According to LDA, a germanium atom occupying a gallium lattice site in GaInAg2Te4 in I-4, tetragonal (substitution level 1/4) has a lattice constant a of 6.336 Å, a lattice constant c of 12.26 Å, a mean distance from the doped site to its 4 nearest neighbours of 2.705 Å and a change in volume per atom of 0.844 %.

At the r2SCAN+D3(BJ) level, Sb substituting for Sn in NaSnN in P63mc (25% Sb) (remark: doubtful) shows a net spin moment of the cell of 0.111 μB and a largest spin moment on one atom of 0.025 μB.